Pb1 Sn1 Te2 [P4/mmm, tetragonal] | WC | energy of mixing from PbTe and SnTe in the Fm-3m structure: 5.895 meV/atom